Computed values

* BCl3 adsorption on fluorinated monoclinic ZrO2(001), bridging F coverage 7.5 nm⁻², adsorbed as the whole molecule, 0.93 per square nanometre: r2SCAN+rVV10 (remark: partly dissociated, with a bond stretched by over 18%) deformation energy of the surface 0.91 eV, deformation energy of the adsorbate 2.12 eV, interaction energy of the deformed adsorbate and surface -4.39 eV, nonlocal dispersion term of the adsorption energy -0.40 eV, zero-point energy change on adsorption 0.03 eV, highest harmonic wavenumber of the adsorbate 962 cm-1
* acetylacetone (enol) adsorbed on β-Si3N4(0001) with 6.0 Cl and 6.0 NH per nm², adsorbed as the whole molecule, 0.67 per square nanometre: r2SCAN+rVV10 deformation energy of the surface 0.00 eV, deformation energy of the adsorbate 0.01 eV, interaction energy of the deformed adsorbate and surface -0.43 eV, nonlocal dispersion term of the adsorption energy -0.28 eV